Q: What does DFT-r2SCAN give for Ag₃Sn₅P₆ in I-43m?
A: The average atomic basin volume of silver from Bader analysis is 20.1 Å3, the average atomic basin volume of tin from Bader analysis is 22.9 Å3 and the average atomic basin volume of phosphorus from Bader analysis is 25.2 Å3.

Task: estimate the DFT-r2SCAN result for Hf₃RhC in Cmcm.
Answer: average atomic basin volume of hafnium from Bader analysis 14.6 Å3, average atomic basin volume of rhodium from Bader analysis 25.6 Å3 and average atomic basin volume of carbon from Bader analysis 14.1 Å3

Q: What does DFT-r2SCAN give for AgAuZn6 in R-3?
A: The average atomic basin volume of silver from Bader analysis is 18.4 Å3, the average atomic basin volume of gold from Bader analysis is 21.6 Å3 and the average atomic basin volume of zinc from Bader analysis is 13.5 Å3.

Task: estimate the r²SCAN+U result for FeVMoO₇ in P-1.
Answer: average atomic basin volume of iron from Bader analysis 7.5 Å3, average atomic basin volume of vanadium from Bader analysis 7.5 Å3, average atomic basin volume of molybdenum from Bader analysis 11.0 Å3 and average atomic basin volume of oxygen from Bader analysis 16.4 Å3

Task: estimate the DFT-r2SCAN result for BaNi6P2 in P4/mmm.
Answer: average atomic basin volume of barium from Bader analysis 25.1 Å3, average atomic basin volume of nickel from Bader analysis 11.5 Å3 and average atomic basin volume of phosphorus from Bader analysis 19.6 Å3

Task: estimate the r²SCAN+U result for ScCrF₆ in Fm-3m.
Answer: average atomic basin volume of scandium from Bader analysis 8.1 Å3, average atomic basin volume of chromium from Bader analysis 7.4 Å3 and average atomic basin volume of fluorine from Bader analysis 15.7 Å3

Q: What does DFT-r2SCAN give for Sc₆Ni₅Pd in Cmmm?
A: The average atomic basin volume of scandium from Bader analysis is 10.9 Å3, the average atomic basin volume of nickel from Bader analysis is 20.5 Å3 and the average atomic basin volume of palladium from Bader analysis is 24.1 Å3.

Q: What does DFT-r2SCAN give for Ti3S in P42/n?
A: The average atomic basin volume of titanium from Bader analysis is 13.4 Å3 and the average atomic basin volume of sulfur from Bader analysis is 19.1 Å3.

Q: What does DFT-r2SCAN give for GdSF (gadolinium fluorosulfide) in P4/nmm?
A: The average atomic basin volume of gadolinium from Bader analysis is 14.8 Å3, the average atomic basin volume of sulfur from Bader analysis is 24.1 Å3 and the average atomic basin volume of fluorine from Bader analysis is 11.5 Å3.

Task: estimate the r²SCAN+rVV10 result for C₁₀H₆Cl₆CoN₂ in P-4b2.
Answer: average atomic basin volume of cobalt from Bader analysis 10.1 Å3, average atomic basin volume of carbon from Bader analysis 9.3 Å3, average atomic basin volume of nitrogen from Bader analysis 12.3 Å3, average atomic basin volume of hydrogen from Bader analysis 5.3 Å3 and average atomic basin volume of chlorine from Bader analysis 28.6 Å3

Task: estimate the DFT-r2SCAN result for Ca₆P₂NS in P2₁/c.
Answer: average atomic basin volume of calcium from Bader analysis 15.2 Å3, average atomic basin volume of phosphorus from Bader analysis 44.2 Å3, average atomic basin volume of nitrogen from Bader analysis 22.3 Å3 and average atomic basin volume of sulfur from Bader analysis 33.6 Å3

Q: What does DFT-r2SCAN give for SrYAgSn in F-43m?
A: The average atomic basin volume of strontium from Bader analysis is 19.2 Å3, the average atomic basin volume of yttrium from Bader analysis is 19.3 Å3, the average atomic basin volume of silver from Bader analysis is 31.7 Å3 and the average atomic basin volume of tin from Bader analysis is 41.3 Å3.